Simulation summary

bare, unpassivated (0001) surface of the α polymorph of Al<sub>2</sub>O<sub>3</sub>, surface Al atom (bonded to 5 O; 1.6 Å below the adsorbate-free surface's top heavy atom) beside reacted WF6 (split into F4W (on Al and O) and 2 × F (on Al)), at a coverage of 0.73/nm² by HSE06 ΔSCF on r2SCAN+rVV10 geometries (remark: its lab check passed, but had no case like this; its calibration, in a metal, may not carry over; other products may be lower) -> core-level Al 2p3/2 binding energy (from the vacuum level of the adsorbate-free surface, calibrated to one measured line) 79.47 eV